{"formula": "initially bare ZrN(100), after adsorbing 7.2 Cl per nm²", "case": "0.84 nm² cell", "xc": "r2SCAN+rVV10", "remark": "from a provisional projection", "mean ICOHP of the intact back bonds to N before the modification (surface Zr bonded to 1 Cl of the added atoms) [eV]": -3.68, "mean ICOHP of the intact back bonds to N after the modification (surface Zr bonded to 1 Cl of the added atoms) [eV]": -3.32}